DFT results

DFT-r2SCAN run on AlRh6Ti5 (space group Immm) finished: Ti 3d partial density of states at the Fermi level per eV per Ti atom = 0.95, Rh 4d partial density of states at the Fermi level per eV per Rh atom = 0.30, Al 3p partial density of states at the Fermi level per eV per Al atom = 0.42
DFT-r2SCAN run on KNbS2 (space group P6_3/mmc) finished: ratio of bulk modulus to shear modulus = 1.57, longitudinal speed of sound = 5.96 km/s, transverse sound velocity = 3.50 km/s, vm = 3.88 km/s, Debye temp. = 425 K, minimal lattice thermal conductivity (k_min) = 0.97 W/mK
r2SCAN+rVV10 run on Cs4K2SbAs (space group P-6m2), 121Sb Mössbauer spectrum finished: Sb isomer shift δ (vs. InSb) = 0.94 mm/s, eQV_zz(Sb) = -1.14 mm/s, EFG tensor eigenvalue Vzz for Sb = 2.59 ×10²¹ V/m², Sb quadrupolar asymmetry parameter ηQ = 0.00
r2SCAN+U run on Na5UO5 (space group C2/m) finished: distance to the convex hull = 0.0 meV atom⁻¹, density ρ = 4.59 g/cc
r2SCAN+rVV10 run on C18H18O6Zn (space group C2) finished: ΔHf = -0.4 eV atom⁻¹
r2SCAN+rVV10 run on AcCs3La2S6 (space group C2/m) finished: E(VB) − E(VB−1) = 0.00 eV
DFT-r2SCAN run on Ag8Au2Zn (space group C2/m) finished: position of the reflectivity dip = 400 nm, dip reflectivity R_dip = 30 %
DFT-r2SCAN run on MnSb5Zr10 (space group I422) finished: dNN(Mn–Sb) = 2.79 Å, shortest Zr–Zr distance = 2.79 Å, dNN(Zr–Mn) = 2.92 Å, dNN(Zr–Sb) = 2.93 Å